DFT results

* amorphous InGaZnO4 of low density (5.24 g/cm³), Zn atom (bonded to 5 O at 1.91 to 2.21 Å), defect-free, quenched sample 1: r2SCAN meta-GGA (remark: such values missed their lab check; a learned potential made the glass) C_Q (e²qQ/h) of ⁶⁷Zn -27.6 MHz, η<sub>Q</sub> 0.86